Calculated properties

compound, case, method, remark, result
"Si(100)-(2×1), with one H on each dimer atom", "etch step (*O)2(*SiH)SiH + H(g) → (*O)(*SiH)SiH• + *OH (H• breaking the Si-O back bond, from the O side; O inserted in two of its back bonds), 1.18 nm² cell", RPBE//r2SCAN+rVV10, not checked against measurements, reaction energy (from the separated reactants to the product) -0.14 eV
surface reaction Co(CO)(NO)_ads → Co(CO)_ads + NO_ads at the Co/Si-terminated (100) surface of CoSi, -, rev-vdW-DF2, this method puts whole depositions too far uphill, reaction energy (each species adsorbed separately) 0.58 eV
the reaction SiHN(C(CH3)(NCH3))(CH3)* → SiN(C(CH3)(NCH3))(CH3)* + H* on Si-terminated NiSi2(111), -, RPBE//rev-vdW-DF2, not checked against measurements, reaction energy (each species adsorbed separately) -0.19 eV
pristine Mo(110), "reaction Si(OH)(OtBu)3 → Si(OH)(OtBu)2* + OtBu* (Si(OH)(OtBu)3 = tris(tert-butoxy)(hydroxy)silane), 1.12 nm² of surface per supercell", r2SCAN+rVV10, not checked against measurements, "reaction energy (from the separated reactants to the adsorbed products, with the surface annealed) -3.23 eV"
pristine Co(0001), "reaction TiCl4 → TiCl3* + Cl*, 0.84 nm² of surface per supercell", rev-vdW-DF2//r2SCAN+rVV10, not checked against measurements, reaction energy (from the separated reactants to the adsorbed products) -2.34 eV
a-SiO₂ with an OH site density of 4.1 sites/nm², "reaction [C11H19O2]* + Mo(CO)6 → [C11H19O2]Mo(CO)5* + CO at a full inhibitor layer of 2,2,6,6-tetramethyl-3,5-heptanedione (enol) (bound by Hthd + OH* → C11H19O2* + H2O; 1.4 per nm²), less one molecule per cell,, 1.45 nm² of surface per supercell", r2SCAN+rVV10, not checked against measurements; one patch of a glass that a learned potential made; other bonds change too; the slab has a lower form, reaction energy (from the separated reactants to the adsorbed products) 1.03 eV; reaction energy (from the separated reactants to the separated products) 1.27 eV
surface decomposition of SiH₃OCH₃* to SiH₂OCH₃* + H* on the Si termination of TaSi₂(101̄2), -, r2SCAN+rVV10//rev-vdW-DF2, not checked against measurements; the surface itself rearranges, reaction energy (each species adsorbed separately) -0.60 eV
CHCCHCHCHC dissociation into CHCCH and CHCHC on the Si-terminated (011) surface of IrSi (lattice axes b < a < c), -, r2SCAN+rVV10//rev-vdW-DF2, not checked against measurements, reaction energy (each species adsorbed separately) 0.31 eV